First-principles data

Q: What does r2SCAN+D3(BJ) give for GaN5O14 (space group I-4) (+4.5% biaxial strain in the (001) plane, other dimensions held)?
A: The avg. NN distance r<sub>NN</sub> is 1.267 angstrom, the shortest center-to-vertex distance in the Ga coordination polyhedron is 1.880 angstrom and the longest Ga–X distance (X = first-shell neighbor) is 1.880 angstrom.

Task: estimate the PBEsol result for a sheet of ReMoTe4.
Answer: avg. NN distance r<sub>NN</sub> 2.677 angstrom, distance between the outermost atomic planes 4.021 angstrom, a 3.351 angstrom, unit-cell edge length b 6.160 angstrom and average distance from the Te site to its 3 nearest neighbors 2.718 angstrom

Q: What does r²SCAN give for Cd<sub>4</sub>S<sub>2</sub>SeTe (space group Cm) (-3% biaxial strain in the (001) plane, other dimensions held)?
A: The avg. NN distance r<sub>NN</sub> is 2.555 angstrom, the shortest center-to-vertex distance in the Se coordination polyhedron is 2.600 angstrom and the longest Se–X distance (X = first-shell neighbor) is 2.631 angstrom.

Task: estimate the PBEsol result for cadmium(II) sulfide (space group F-43m) (on the lattice of CdSe).
Answer: avg. NN distance r<sub>NN</sub> 2.637 angstrom and average distance from the S site to its 4 nearest neighbors 2.637 angstrom

Task: estimate the PBEsol result for NbCuKN<sub>2</sub> (space group P-4m2) (on the lattice of KCuVN2).
Answer: avg. NN distance r<sub>NN</sub> 2.158 angstrom and average distance from the Nb site to its 4 nearest neighbors 2.026 angstrom

Task: estimate the PBE+D3(BJ) result for SnCdO<sub>2</sub> (space group Imma) (on the lattice of MgSnO2).
Answer: avg. NN distance r<sub>NN</sub> 2.194 angstrom and average distance from the Cd site to its 4 nearest neighbors 2.244 angstrom

Task: estimate the PBEsol result for Mg2SnSiO6 (space group R3) (+3% uniaxial strain along [0001], other dimensions held).
Answer: avg. NN distance r<sub>NN</sub> 1.894 angstrom, shortest center-to-vertex distance in the Sn coordination polyhedron 2.033 angstrom and longest Sn–X distance (X = first-shell neighbor) 2.119 angstrom

Task: estimate the PBEsol result for Ni<sub>3</sub>Pd<sub>3</sub>CoMn (space group P-4m2) (+2% uniaxial strain along [001], other dimensions held).
Answer: avg. NN distance r<sub>NN</sub> 2.548 angstrom, shortest center-to-vertex distance in the Co coordination polyhedron 2.523 angstrom and longest Co–X distance (X = first-shell neighbor) 2.592 angstrom

Task: estimate the PBEsol result for Mg2Zn3O5 (space group Cm) (+3% shear strain between [010] and [001]).
Answer: avg. NN distance r<sub>NN</sub> 1.970 angstrom, shortest center-to-vertex distance in the O coordination polyhedron 1.961 angstrom and longest O–X distance (X = first-shell neighbor) 1.989 angstrom

Q: What does r²SCAN give for Sn<sub>2</sub>Hf<sub>2</sub>S<sub>7</sub>Se (space group Cm) (+3% uniaxial strain along [001], other dimensions held)?
A: The avg. NN distance r<sub>NN</sub> is 2.570 angstrom, the shortest center-to-vertex distance in the S coordination polyhedron is 2.520 angstrom and the longest S–X distance (X = first-shell neighbor) is 2.674 angstrom.

Q: What does PBEsol give for CsGeI<sub>2</sub>Br (space group Pmmm) (+2% biaxial strain in the (001) plane, other dimensions held)?
A: The avg. NN distance r<sub>NN</sub> is 3.109 angstrom, the shortest center-to-vertex distance in the Cs coordination polyhedron is 3.986 angstrom and the longest Cs–X distance (X = first-shell neighbor) is 4.850 angstrom.

Q: What does PBE give for PbBaGe<sub>2</sub>O<sub>6</sub> (space group P4/mmm) (on the lattice of BaPbSn2O6)?
A: The avg. NN distance r<sub>NN</sub> is 2.234 angstrom and the average distance from the Ge site to its 6 nearest neighbors is 2.079 angstrom.

Q: What does rev-vdW-DF2 give for h-boron nitride (+2% uniaxial strain along [11-20], other dimensions held)?
A: The avg. NN distance r<sub>NN</sub> is 1.456 angstrom, the shortest center-to-vertex distance in the B coordination polyhedron is 1.456 angstrom and the longest B–X distance (X = first-shell neighbor) is 1.470 angstrom.

Task: estimate the PBEsol result for ZnCdCs<sub>2</sub>O<sub>3</sub> (space group Pc) (+3% biaxial strain in the (100) plane, other dimensions held).
Answer: avg. NN distance r<sub>NN</sub> 2.283 angstrom, shortest center-to-vertex distance in the Cs coordination polyhedron 2.831 angstrom and longest Cs–X distance (X = first-shell neighbor) 3.188 angstrom

Task: estimate the PBE result for NiCoMoSi<sub>6</sub> (space group I4mm) (+3% biaxial strain in the (001) plane, other dimensions held).
Answer: avg. NN distance r<sub>NN</sub> 2.382 angstrom, shortest center-to-vertex distance in the Mo coordination polyhedron 2.630 angstrom and longest Mo–X distance (X = first-shell neighbor) 2.680 angstrom

Task: estimate the PBE result for NiHfGe<sub>2</sub>Si<sub>2</sub> (space group F222) (on the lattice of TiNiGe2Si2).
Answer: avg. NN distance r<sub>NN</sub> 2.612 angstrom and average distance from the Hf site to its 10 nearest neighbors 2.702 angstrom

Task: estimate the PBE result for SbAgSn<sub>2</sub>Al<sub>2</sub> (space group P-6m2) (on the lattice of SbAgSn2In2).
Answer: avg. NN distance r<sub>NN</sub> 3.046 angstrom and average distance from the Al site to its 11 nearest neighbors 3.301 angstrom

Task: estimate the PBE result for Al<sub>2</sub>NiPt (space group Pmn2<sub>1</sub>) (-4.5% uniaxial strain along [010], other dimensions held).
Answer: avg. NN distance r<sub>NN</sub> 2.505 angstrom, shortest center-to-vertex distance in the Al coordination polyhedron 2.469 angstrom and longest Al–X distance (X = first-shell neighbor) 2.824 angstrom

Task: estimate the r²SCAN result for ordered Ta<sub>0.75</sub>Nb<sub>0.25</sub>C (space group P3m1) (on the lattice of Ta3NbN4).
Answer: avg. NN distance r<sub>NN</sub> 2.042 angstrom and average distance from the C site to its 4 nearest neighbors 2.058 angstrom

Task: estimate the PBE result for ordered Mg<sub>0.75</sub>Zn<sub>0.25</sub>O (space group P-43m) (-1.5% biaxial strain in the (001) plane, other dimensions held).
Answer: avg. NN distance r<sub>NN</sub> 1.972 angstrom, shortest center-to-vertex distance in the O coordination polyhedron 1.968 angstrom and longest O–X distance (X = first-shell neighbor) 1.999 angstrom

Task: estimate the PBE result for SnAg<sub>2</sub>BaS<sub>4</sub> (space group I222) (+6.75% shear strain between [100] and [010]).
Answer: avg. NN distance r<sub>NN</sub> 2.536 angstrom, shortest center-to-vertex distance in the S coordination polyhedron 2.421 angstrom and longest S–X distance (X = first-shell neighbor) 2.482 angstrom

Q: What does PBE give for Al<sub>2</sub>Sn<sub>2</sub>AgNi (space group P-6m2) (on the lattice of SbAgSn2Al2)?
A: The avg. NN distance r<sub>NN</sub> is 2.954 angstrom and the average distance from the Ni site to its 11 nearest neighbors is 3.153 angstrom.

Task: estimate the PBE result for AlInO<sub>3</sub> (space group R3c) (+4.5% biaxial strain in the (0001) plane, other dimensions held).
Answer: avg. NN distance r<sub>NN</sub> 2.008 angstrom, shortest center-to-vertex distance in the O coordination polyhedron 1.960 angstrom and longest O–X distance (X = first-shell neighbor) 2.327 angstrom

Task: estimate the PBE result for β-Si3N4 (space group P63/m) (+2.25% shear strain between [11-20] and [1-100]).
Answer: avg. NN distance r<sub>NN</sub> 1.744 angstrom, shortest center-to-vertex distance in the Si coordination polyhedron 1.739 angstrom and longest Si–X distance (X = first-shell neighbor) 1.752 angstrom

Task: estimate the PBEsol result for Li6NBi (space group P-6m2) (on the lattice of Li6NSb).
Answer: avg. NN distance r<sub>NN</sub> 2.220 angstrom and average distance from the Bi site to its 5 nearest neighbors 2.502 angstrom

Q: What does PBE give for Ti<sub>2</sub>ZnMnO<sub>6</sub> (space group R3) (+2.25% shear strain between [1-100] and [11-20])?
A: The avg. NN distance r<sub>NN</sub> is 1.926 angstrom, the shortest center-to-vertex distance in the Ti coordination polyhedron is 1.884 angstrom and the longest Ti–X distance (X = first-shell neighbor) is 2.124 angstrom.

Q: What does PBE give for a nanosheet of SnHfSSe<sub>3</sub> (on the lattice of HfTiSSe3)?
A: The avg. NN distance r<sub>NN</sub> is 2.594 angstrom, the distance between the outermost atomic planes is 3.945 angstrom and the average distance from the Sn site to its 6 nearest neighbors is 2.680 angstrom.

Task: estimate the PBE result for IrTiO<sub>4</sub> (space group Cmmm) (+1.8% shear strain between [010] and [100]).
Answer: avg. NN distance r<sub>NN</sub> 1.988 angstrom, shortest center-to-vertex distance in the O coordination polyhedron 1.986 angstrom and longest O–X distance (X = first-shell neighbor) 1.999 angstrom

Q: What does PBEsol give for hafnium orthosilicate (space group P2) (on the lattice of TiSiO4)?
A: The avg. NN distance r<sub>NN</sub> is 1.691 angstrom and the average distance from the Hf site to its 4 nearest neighbors is 1.917 angstrom.

Task: estimate the PBE+D3(BJ) result for Mo<sub>3</sub>TaS<sub>8</sub> (space group P-6m2) (+4.5% biaxial strain in the (0001) plane, other dimensions held).
Answer: avg. NN distance r<sub>NN</sub> 2.453 angstrom, shortest center-to-vertex distance in the Mo coordination polyhedron 2.444 angstrom and longest Mo–X distance (X = first-shell neighbor) 2.446 angstrom

Task: estimate the PBEsol result for Pd3Bi2S2 (space group R-3m) (+1.2% shear strain between [0001] and [1-100]).
Answer: avg. NN distance r<sub>NN</sub> 2.484 angstrom, shortest center-to-vertex distance in the Bi coordination polyhedron 2.818 angstrom and longest Bi–X distance (X = first-shell neighbor) 3.026 angstrom

Task: estimate the PBE result for AgSn3 (space group Pm-3m) (+3% shear strain between [001] and [110]).
Answer: avg. NN distance r<sub>NN</sub> 3.267 angstrom, shortest center-to-vertex distance in the Sn coordination polyhedron 3.267 angstrom and longest Sn–X distance (X = first-shell neighbor) 3.337 angstrom